Computed values

Compound, Space group, Functional, Result
FeO6PuTl, C2/c, r2SCAN+U, nearest-neighbour Fe–O distance 1.97 Å; nearest-neighbour Pu–O distance 1.99 Å; nearest-neighbour Tl–O distance 2.09 Å
LaNi3Sn2, P-62m, r2SCAN, DOS at the Fermi level 0.59 per eV per atom
Cr3Fe2O12, Pbcn, r2SCAN+U, E_above_hull 0.0 meV per atom; ρ_calc 3.06 g/cm^3
BaCaO6Sn2, Pmc2_1, r2SCAN, "electron occupation of the 2p subshell per oxygen atom 5.2; oxygen 2p band centre (filled states only, valence band top at zero) -1.69 eV"
PaUS4, I41/amd, r2SCAN, average Bader charge of Pa 2.34 e; average Bader charge of U 2.06 e; average Bader charge of S -1.10 e
CsRb3Se2, Pmc2_1, r2SCAN+rVV10, "electron occupation of the 5p subshell per cesium atom 5.9; cesium 5p band centre (filled states only, valence band top at zero) -8.44 eV; electron occupation of the 4p subshell per rubidium atom 6.0; rubidium 4p band centre (filled states only, valence band top at zero) -10.95 eV; electron occupation of the 4p subshell per selenium atom 5.4; selenium 4p band centre (filled states only, valence band top at zero) -0.38 eV"
C20O2I2F8, P21/c, r2SCAN+rVV10, "electron occupation of the 2p subshell per fluorine atom 5.1; fluorine 2p band centre (filled states only, valence band top at zero) -6.54 eV"
Ca3Ge3Ir, Cmcm, r2SCAN, unscreened free-carrier plasma energy ħω_p 2.90 eV; smallest principal Drude plasma energy ħω_p 1.55 eV; lowest plasmon excitation energy 14.94 eV; solar absorptance at zero transmittance 54 %; fraction of daylight transmitted by a 10-nm-thick film 26 %; width of the hyperbolic region 0.09 eV
WCo2Rh, Ama2, r2SCAN, "maximum spin moment within an atomic sphere 1.41 μ_B; altermagnetic stabilisation energy, min E_other − min EAM -60 meV per magnetic atom"
Mg5MoRh6, Immm, r2SCAN, "plasma energy ħω_p 3.89 eV; rms electron group velocity at EF 4.86 ×10⁵ m/s; product of resistivity and mean free path 16.6 ×10⁻¹⁶ Ω m²; minimum plasma frequency 3.26 eV; ωp,max 4.25 eV; ρ0λ along the best axis 13.4 ×10⁻¹⁶ Ω m²"
C11H8Br3HgN3O, C2/m, r2SCAN+rVV10, conduction-band effective mass at 3° from the a axis 2.6 m₀; conduction-band effective mass along b 3.0 m₀; me* (3° from c*) 20 m₀
BiNO6Se, C2/c, r2SCAN+rVV10, mean Bader atomic volume of bismuth 17.3 Å3; mean Bader atomic volume of nitrogen 5.3 Å3; mean Bader atomic volume of selenium 15.4 Å3; mean Bader atomic volume of oxygen 13.8 Å3